DFT results

Calculations on the reaction O-GaEt2* + NH2 → O-GaEt(CH2CH2)* + NH3 (hydrogen abstraction by a radical; following O-H* + GaEt3 → O-GaEt2* + C2H6; the grafted Ga is bonded to one O and one OH of the surface) on α-cristobalite SiO2(101) with 4.9 single silanols per nm² (1.63 nm² cell) with r2SCAN+rVV10 (remark: not checked against measurements; no other adsorption site was searched) yield an adsorption energy prior to reaction (negative values indicate binding) of -0.56 eV.

Calculations on a gain peak (mostly the umbrella of CH3 bonded to Al) in the infrared difference spectrum (after less before, reacting groups only, field normal to the surface, 20 cm-1 line width) of the step AlMe3 → AlMe2* + Me* on Ru(0001) + 1/4 ML O (hcp hollows, 2×2) (1.0 nm² surface cell) with r2SCAN+rVV10 (remark: such values missed their lab check in r2SCAN+rVV10; the product may have lower forms) yield a harmonic frequency of 1197 cm^-1.

With HSE06, we obtain for a pair made of a C substitutional and a C substitutional in diamond cubic Si (total magnetic moment 1 μB for q = -1 and 0 μB for q = -2) (remark: the pair isn't bound at some charges; from an extrapolated curve; such barriers missed their lab check, and real ones can be far lower) a classical hole trapping barrier from configuration-coordinate potential energy curves, defect charge -2 before capture of 2.48 eV.

With HISS + one-dimensional multiphonon theory with HSE06 coupling, we obtain for a pair made of a Nb atom occupying a Hf lattice site and H in an interstitial position in baddeleyite-type HfO2 (net spin moment: 0 μB for charge +2, 1 μB for charge +1, metastable defect configuration for charge +1) (remark: the pair isn't bound at some charges; other routes probably dominate; such values missed their lab check badly, and real capture can be far faster) an electron trapping cross-section at 300 K, direct multiphonon mechanism, trap charge +2 before capture of 3.3e-19 cm².

Calculations on the etch step *NiI + *I → NiI2(g) (the Ni is an adatom, and takes I from the terrace) on Ni(111) with 1.2 I/nm² on the terrace (0.83 nm² supercell) with rev-vdW-DF2//r2SCAN+rVV10 (remark: not checked against measurements) yield a reaction energy to the adsorbed products, before desorption of -0.30 eV.

Calculations on an N vacancy in the near-interface region of SiO2 on polar-face Al0.25Ga0.75N (3.9 Å into the Al0.25Ga0.75N from interface 1, the metal face, (0001), of Al0.25Ga0.75N against SiO2, at a site bonded to 2 Al + 2 Ga) with r2SCAN (remark: one site in one model; includes a wider rearrangement of the stack; the same calculation in HSE06 missed its lab check) yield a thermodynamic charge transition level ε(+1/0) referenced to the Al0.25Ga0.75N valence band maximum of 2.59 eV and a thermodynamic charge transition level ε(0/-1) referenced to the Al0.25Ga0.75N valence band maximum of 2.87 eV.

Calculations on a freestanding rutile-type GeO2 (P42/mnm) nanosheet with (110) faces and a thickness of 4 cation layers (2×1 supercell, 2 HF adsorbed on each surface per 36 Å² cell) with one-shot HSE06 on r2SCAN+rVV10 orbitals and geometries (remark: not checked against measurements) yield a surface energy (mean of both faces, relative to the crystal and free HF at 0 K) of -0.25 J m-2, a total energy minus the energies of bulk rutile (P42/mnm) and isolated HF at 0 K of -69.0 meV per cation and an average adsorption energy E_ads per HF molecule, referenced to the clean slab (negative if favourable) of -1.424 eV.

Calculations on interstitial Cd diffusion in MoP (P-6m2, no. 187) with RPBE on r2SCAN geometries (remark: not checked against measurements) yield a barrier to migration parallel to the (001) plane of 1.27 eV, a 3D migration barrier of 2.25 eV, a formation energy of the highest transition state for Cd migration, referenced to bulk Cd of 9.01 eV, a ΔE (true interstitial − most stable form, on a host atom's site) of 1.08 eV and a direct interstitial hopping barrier (no intermediate substitutional configuration) of 1.18 eV.

With rev-vdW-DF2, we obtain for Ir(cod)Cp adsorbed on Ir(111) precovered with 1.2 (Cp) per nm² (1.61 nm² cell, cod: 1,5-cyclooctadiene) a total net Bader charge summed over the adsorbate atoms of 0.05 e, an adsorption-induced work function change of -0.34 eV and a maximum harmonic vibrational wavenumber of the adsorbate of 3152 cm^-1.

With r2SCAN + one-dimensional multiphonon theory with HSE06 coupling, we obtain for Al on Zr's site next to interstitial H in HfZrO4 (Pc) (net spin 0 μB at charge 0 and 1 μB at charge -1) (remark: one charge is never the lowest (negative U); one charge would lose its carrier to a band; from an extrapolated curve; such values missed their lab check badly, and real capture can be far faster) an electron trapping cross-section at 300 K, direct multiphonon mechanism, trap charge 0 before capture of 1.6e-18 cm².

With DD-RSH-CAM, we obtain for Au in an interstitial position in rhombohedral Bi2Te3 a distance between Au and its nearest neighbor Te in the +1 charge state of 2.62 Å and a distance between Au and its nearest neighbor Bi in the -1 charge state of 2.71 Å.

Calculations on the elementary step CH3CH2I* ⟶ CH2CH2I* + H* on a Rh(111) surface precovered with hexafluoroacetylacetonate at 1.3 nm⁻² (1.57 nm² cell, hfac: hexafluoroacetylacetonate) with optB88-vdW//rev-vdW-DF2 (remark: the same calculation in rev-vdW-DF2 missed its lab check on clean surfaces' barriers; further bonds break past the saddle) yield an activation energy (Ea) relative to the adsorbed reactant state of 0.90 eV.

With r2SCAN + T-matrix, we obtain for As on O's site in alpha-Al2O3 (R-3c) (neutral, 1 unpaired electron) (remark: not checked against measurements; leaves out scattering by the defect's spin or reorientation) a lowest phonon resonance frequency (sharp or broad resonance) in the scattering phase shifts of 3.4 THz.

With r2SCAN+rVV10//rev-vdW-DF2, we obtain for the reaction MoCp(CO)2(NO)(g) + 3/2 HCHO(g) → Mo(s) + 3/2 C2H2(g) + HCN(g) + 9/2 CO(g) + 2 H2(g) (remark: this method missed its lab check, putting depositions too far uphill) a reaction energy without zero-point or thermal corrections of 7.41 eV, a free energy of reaction, ΔGr, at 200 °C and a partial pressure of 1 bar for each gas of 2.13 eV, a free energy of reaction, ΔGr, at 300 °C and a partial pressure of 1 bar for each gas of 1.18 eV and a free energy of reaction, ΔGr, at 400 °C and a partial pressure of 1 bar for each gas of 0.23 eV.

Calculations on an O atom (bonded to 1 Ga and 2 Zn; 2.35 Å from the defect) at an O vacancy holding two H (charge 0; as two H on metals; the missing O was bonded to 2 Ga and 2 Zn; nearest metals Zn at 1.7 Å, Ga at 2.0 Å, Ga at 2.2 Å, Zn at 2.4 Å and Zn at 3.5 Å) in amorphous gallium-zinc oxide (2:1 Ga:Zn) with HSE06 on r2SCAN geometries (remark: such values missed their lab check; a learned potential made the glass) yield a ¹⁷O quadrupole coupling C_Q (eQV_zz/h) of 6.00 MHz.

With TASK, we obtain for an As DB (neighbors: 2 Ga, 1 In) with Cl added, close to the interface between Al2O3 and In0.5Ga0.5As(110) (0.6 Å below interface 1 on the In0.5Ga0.5As side, top Al2O3/In0.5Ga0.5As(110) interface) (remark: one site in one model; shallow levels aren't counted; a lower structure may be missing; the passivant doesn't stay bonded at the defect; the defect moves or rebonds away from this site; its depth differs with its charge) a stable charge state at the VBM of In0.5Ga0.5As of -1 e and a stable charge state for the Fermi level at the In0.5Ga0.5As conduction band minimum of -2 e.

With r2SCAN molecular dynamics, we obtain for the recoil ejection of Ti from the surface of initially bare TiN(100), then modified (N replaced by 2 O: 11.2 per nm²) (kick along the outward normal to the Ti atom, which has 5 Ti-O bonds to the surface and lies 0.44 Å below the highest atom, 0.71 nm² cell at 0 K) (remark: not checked against measurements; the free atom's calculated spin isn't the real one's) an estimated outward kinetic energy of the ejected Ti atom after a recoil of 11.6 eV of 0.14 eV, an estimated outward kinetic energy of the ejected Ti atom after a recoil of 12.24 eV of 0.76 eV and an estimated outward kinetic energy of the ejected Ti atom after a recoil of 18.52 eV of 6.58 eV.

With ωB97M-V//r2SCAN+rVV10, we obtain for the reaction Sc* + F* + HCOOH(g) → Sc(HCOO)* + HF(g) at a top Sc atom (originally bonded to 6 F) on sixfold-coordinated site on ScF3(100) (1.62 nm² supercell) (remark: not checked against measurements) a ΔE of ligand uptake of -0.82 eV.

With HSE06, we obtain for interstitial molecular O2 in amorphous gallium zinc oxide (Ga:Zn = 5:1) (mean over near-void sites) (remark: a learned potential made the glass; not checked against measurements; it may sooner change its charge at most sites; a lower hop is often missed; one hop doesn't show how mobile it is) a minimum energy barrier for one O2 hop to another site at charge 0 of 1.85 eV.

Calculations on a Ga atom (with a share of the trapped electrons; neighbours O at 1.85, 1.90 and 1.95 Å; nearest metal Ga at 2.44 Å; 1.77 Å from the defect) at an O vacancy (charge 0; the missing O was bonded to 2 In and 2 Ga; nearest metals Ga at 1.7 Å, Ga at 1.8 Å, In at 2.0 Å, In at 2.4 Å and In at 3.5 Å) in amorphous In-Ga-Zn oxide (In:Ga:Zn = 3:2:1) with r2SCAN (remark: not checked against measurements; a learned potential made the glass; includes a lasting rearrangement of the glass; with the core hole its sign may differ) yield a Ga 1s binding energy shift without final-state effects, relative to the Ga average in the defect-free film of 0.50 eV and a ΔEB(Ga 1s, initial state) with respect to the same site in the defect-free cell of 0.25 eV.

With r2SCAN, we obtain for an O atom (bonded to 3 Ga at 1.83 to 2.09 Å) in amorphous Ga2O3 (defect-free, quenched sample 8) (remark: such values missed their lab check; a learned potential made the glass) a ¹⁷O quadrupole coupling C_Q (eQV_zz/h) of 5.94 MHz and a η (EFG) of 0.31.

Calculations on an O vacancy near the interface of amorphous SiO2 on monolayer MoS2 (3.5 Å into the amorphous SiO2 from interface 2, at a site bonded to 2 Si, Fermi level at the VBM of monolayer MoS2, against O2 molecules) with r2SCAN+rVV10 (remark: one site in one model; not checked against measurements) yield a formation energy of the defect with charge q = 0 of 6.03 eV.

With PBEsol (partly with r2SCAN force constants) + T-matrix and Boltzmann transport, we obtain for a Ca atom occupying a C lattice site in beta-SiC (Ca relaxes away from the ideal site, net defect charge +2, phonon scattering by carriers not included) (remark: the same calculation in r2SCAN missed its lab check on dopants that give free carriers; the defect's scattering is probably a little low; may not be converged in the phonon mesh; rough, as it's largely extrapolated to long waves; from a small supercell, whose images affect the defect strongly) a phonon thermal conductivity at 300 K and a defect density of 1 × 10²¹ cm⁻³ of 65.6 W/m-K.

Calculations on a surface O atom (bonded to Ge, and to Zr of the adsorbate; 0.1 Å above the adsorbate-free surface's top heavy atom) beside the adsorbed product of the step O-H* + ZrCl4 → O-ZrCl3* + HCl on (2×1)-reconstructed Ge(100) surface with one Ge–OH and one Ge–H per dimer, all Ge–OH on the same side of the row (surface concentration Γ = 0.78 nm⁻²) with HSE06 ΔSCF on r2SCAN+rVV10 geometries (remark: its lab check passed, but had no case like this; the product may have lower forms) yield an O 1s binding energy (referenced to the vacuum level of the adsorbate-free surface, calibrated to one measured line) of 535.15 eV.